hexagonal SnPtLu (10-11) surface (P-62m)
functional: DFT-r2SCAN
surface energy: 1.28 J/m2

Sr2CaMoO6 (P21/c), (001) surface
functional: DFT-r2SCAN
surface energy: 1.02 J/m2

triclinic ZrHf3O (01-1) surface (P-1)
functional: DFT-r2SCAN
surface energy: 2.19 J/m2

Ni5Ru2 (C2/c), (11-3) surface
functional: DFT-r2SCAN
surface energy: 2.39 J/m2